Computed values

Crystal, Space group, Case, Theory, Result
LaSc3S6, P21/c, no spin, r²SCAN+rVV10, formation energy -2.3 eV/atom
TiS, "P6̄m2, #187", -, r²SCAN, magnetic moment 0.0 μB/atom
Co₂B, "I4/mcm, #140", -, r²SCAN, magnetisation μ0M in r2SCAN 1.23 T; self-consistent anisotropy field in r2SCAN -4.3 T; self-consistent bound on the energy product in r2SCAN 0 kJ/m³; self-consistent magnetic hardness κ in r2SCAN 0.00
AgNbO₄, "P2₁/m, #11", -, r²SCAN, density 5.80 g/cm³; energy above competing phases 36 meV/atom; cohesive energy 5.16 eV/atom